Formula, Case, Method, Remark, Result
underdense amorphous InGaZnO4 of density 5.53 g/cm³, "O atom (bonded to 1 In, 1 Ga and 1 Zn; 3.76 Å from the defect) at an O vacancy (charge +2; the missing O was bonded to 3 In and 1 Ga; nearest metals Ga at 2.1 Å, In at 2.4 Å, In at 2.4 Å, In at 2.6 Å and In at 3.1 Å)", HSE06 on r²SCAN geometries, such values missed their lab check; a learned potential made the glass, ¹⁷O QCC (C_Q) 4.20 MHz
"Si3Ge:B (P-4m2, [B] = 7.5×10²⁰ cm⁻³, 2.08% of Si sites)", "ordered alloy, periodic array of neutral dopants, site beside 4 Si, at the undoped r2SCAN lattice, site symmetry -42m, no spin-orbit coupling", HSE06 on r²SCAN geometries, "this method missed its lab check; another form is close in energy, and other methods may prefer it", "computed shift in band-gap energy when the undoped host is given as many holes, balanced by a uniform negative background charge -0.022 eV; conductivity effective mass of the undoped host with an equal hole concentration in jellium 0.343 m_0; unscreened intraband plasma energy ħω_p of the undoped host cell charged with an equal number of holes in jellium 1.74 eV"
Si(110):H (1 H per top Si), "etch step (*Si)SiH3 + H(g) → *Si• + SiH4(g) (H• breaking the last Si-Si back bond; once the site has reacted with 2 H2), computational cell spanning 1.25 nm² in the surface plane", HSE06-D3(BJ)//r²SCAN+rVV10, "its k-points omit Γ, so the gap may be too wide", "computed band gap of the thin slab before the reaction step, including surface states 2.54 eV; vacuum-aligned HOMO level of the starting slab -5.56 eV; pre-reaction lowest unoccupied energy level of the slab with respect to vacuum -3.02 eV"
As vacancy near where Al2O3 meets the cation-terminated (001) face of In0.5Ga0.5As, "in In0.5Ga0.5As, 7.9 Å from Al2O3/In0.5Ga0.5As interface 2, lower cation-terminated In0.5Ga0.5As(001) face, site coordinated by 2 Ga and 2 In", TASK, one site in one model; one charge is only metastable; the same calculation in HSE06 missed its lab check, +3/+2 CTL relative to the In0.5Ga0.5As VBM -0.42 eV; +3/+1 CTL relative to the In0.5Ga0.5As VBM -0.68 eV; +2/+1 CTL relative to the In0.5Ga0.5As VBM -0.94 eV
"wz-AlN:B,Lu with 16.7% B and 16.7% Lu as percentages of all cation sites", "σ = 0, single SQS configuration, Al32B8Lu8N48", PBEsol, not checked against measurements, a-axis lattice parameter 3.162 Å; c-axis length 4.915 Å
fcc Cu(111)/NaCl-type TaC(001) (4 atomic layers)/fcc Cu(111) stack, "lowest layer named first, shared in-plane supercell holding 9:5:9 surface cells, peak strain 1.3%, angle between close-packed rows across the lower interface 16°, across the upper 16°, metal on both sides oriented alike", r2SCAN, this method missed its lab check; an idealized interface, adhesion energy per unit area at the upper Cu/TaC interface 1.88 J/m2
otherwise clean silicon (001) surface with 2×1 periodicity and a single germanium atom immediately below the reaction site, "reaction H* + H* → H2(g) (recombinative desorption) at neighbouring atoms of two dimers in one row (Si-H and Si-H), cell cross-section 2.36 nm² parallel to the surface", r²SCAN+rVV10, a bare dimer is flat rather than buckled in some state, "zero-point energy correction to the activation energy -0.10 eV; zero-point correction to ΔE_rxn, to the separated products -0.16 eV"
amorphous SiO2 with 4.1 OH per nm², "reaction O-H* + Hf(MeCp)2Me(OMe) → O-Hf(MeCp)2Me* + MeOH (Hf(MeCp)2Me(OMe) = methoxo(methyl)bis(methylcyclopentadienyl)hafnium) at a full inhibitor layer of trimethoxy(propyl)silane (bound by Si(nPr)(OMe)3 + H* → SiC5H13O2* + CH4O; 2.8 per nm²), less one molecule per cell,, 1.45 nm² cell", r²SCAN+rVV10, one patch of a glass that a learned potential made; the slab has a lower form, "transition-state H-O distance of the reacting pairs, shorter of the two 1.14 Å; longer active H-O distance in the transition state 1.27 Å; transition-state Hf-O distance of the reacting pairs, shorter of the two 2.12 Å; longer active Hf-O distance in the transition state 2.61 Å"
wz-AlN with a cation-site Dy concentration of 16.7%, "zero stress, single Al40Dy8N48 SQS, lowest-energy unconstrained switching path found, 48 f.u. reversed", r2SCAN, not checked against measurements, energy barrier for polarization reversal 62.9 meV per formula unit
TaC(001)/m-HfO2(001)/TaC(001) MIM structure, Ta atom (bonded to 1 O at 2.19 Å and 5 C at 2.20 to 2.30 Å; in the electrode's outer plane) in a stack, LAK ΔSCF on r²SCAN geometries, atoms' shifts narrowly missed their lab check; one small model of the interface, "ΔBE (Ta 4f, Fermi-referenced solid minus vacuum-referenced TaF5 gas) -11.69 eV; ΔBE (Ta 4f, vs. electrode-interior mean) 0.15 eV"
diffusion of the Si vacancy along the coincidence interface of tetragonal MoSi2(110) with two sheets of graphene, "matched at 4:13 surface cells, rotated by 13.9°, graphene strained by 2.1% and 1.8%", rev-vdW-DF2, the same calculation in r2SCAN missed its lab check; an idealized interface, "ΔEm ([-111]) 0.44 eV; in-plane migration barrier perpendicular to [-111] 0.44 eV; excess migration barrier over bulk for the easiest direction -0.07 eV; migration barrier in the easiest direction minus the bulk's, plus the segregation energy -1.52 eV"
AlN(0001) slab in which three of every four top aluminum atoms carry NH2 and the fourth carries NH3, "reaction NH2* + aniline → NHPh* + NH3, cell footprint 1.00 nm²", r²SCAN+rVV10, this method missed its lab check on barriers; a higher saddle may lie on the way; the polar slab has an unscreened field; the saddle may be that of another motion, ΔE‡ (from the adsorbed state) 1.91 eV; transition-state energy relative to the separated reactants 1.25 eV
bismuth-doped SiGe (F-43m) with a dopant concentration of 7.3×10²⁰ atoms/cm³ (3.12% of the germanium replaced), "chemically ordered alloy, periodic neutral impurities, r2SCAN lattice of the undoped host, spin-orbit coupling neglected", HSE06 on r²SCAN geometries, not checked against measurements, n/ND 1; computed Eg (undoped host) 1.091 eV
wz-GaN with a cation-site Y concentration of 16.7%, "(0001) epitaxial film, +3% biaxial strain, alloy modeled by one Ga40Y8N48 SQS", r²SCAN+rVV10, -, effective coordination number of gallium 4.0; mean bond length around Ga 1.984 Å; effective coordination number of yttrium 4.1; mean bond length around Y 2.250 Å; effective coordination number of nitrogen 3.7; mean bond length around N 2.005 Å
free-standing (101) slab of polar orthorhombic (Pca21) HfO2 with 6 cation layers, "polar c axis, 36 Å² surface cell with 3 H2O adsorbed per face and 1 H⁺ moved from the P+ face to the P− face", one-shot HSE06 on r²SCAN+rVV10 orbitals and geometries, not checked against measurements; sensitive to the arrangement of H; the k-mesh can miss a band edge, ionisation potential at the positive polar surface 6.21 eV; ionization energy of the negative polar surface 6.39 eV; electron affinity χ of the positively poled surface 0.89 eV; Eea (negatively polarised face) 1.08 eV; computed band gap (counting any surface states) 5.3 eV
aqueous [Cu(HO2)(OH)(H2O)3], "square pyramidal, doublet, ligand bound by 1 O, protonated at O; ligand, in any protonation state: peroxide", ωB97M-V/SMD//B3LYP-D4 with no outer waters, -, IAO-derived charge on the copper atom 1.37 e; partial charge of the coordinated HO2 group in the intrinsic atomic orbital basis -0.73 e; partial charge on the hydroxide ligand from intrinsic atomic orbital analysis -0.78 e; average net charge per water ligand from IAO population analysis 0.05 e; q_IAO(most positive H) 0.435 e; integrated spin density on Cu 0.70